First-principles data

With HSE06, we obtain for the (111̄) surface plane of AsCd₂P₃Si₂ (C2, monoclinic) (As termination above CdSi, from the bulk band edges) an IP of 5.67 eV. Calculations on the point defect V_Cr in hexagonal CrSi₂ (in the growth environment that most promotes this defect) with r²SCAN with HSE06 band edges yield a defect formation energy of the -2 charge state for E_F at the valence band edge of 3.53 eV, a defect formation energy of the -3 charge state for E_F at the valence band edge of 4.37 eV and a defect formation energy of the -4 charge state for E_F at the valence band edge of 6.19 eV.